Computed values

At the r²SCAN level, BiGeF5 (space group #1) shows an average Bader volume of Bi of 17.1 Å3, an average Bader volume of Ge of 20.1 Å3 and an average Bader volume of F of 15.0 Å3.